First-principles data

ZnPtCoZr [F-43m] by PBEsol -> ΔE_f -0.54 eV per atom
AlRh3Sr2 [R-3m] by PET-OMat-S (machine-learned potential) -> atomic volume 19.7 Å3/atom
GaRbGeBr2Cl4 [C2] by r2SCAN -> average electronic part of the relative permittivity 3.179, n_avg (long-wavelength limit, mean over directions) 1.783
PbSi4C5 [I-4] by GLLB-SC -> calculated direct band gap 3.719 eV